Calculated properties

Formula & Symmetry & Method & E_form [eV atom⁻¹] & observed \\
\hline
SCl4 & I-43m & r2SCAN+D4 & -0.31 & - \\
FeBr2 & R-3m & r2SCAN+rVV10 & -0.70 & FeBr2 (P-3m1): formation enthalpy = -249.8 kJ/mol (298 K) \\
Li2AlCrO4 & C2/m & r2SCAN+U & -2.72 & - \\
K2Be2MnS4 & I222 & r²SCAN & -1.26 & - \\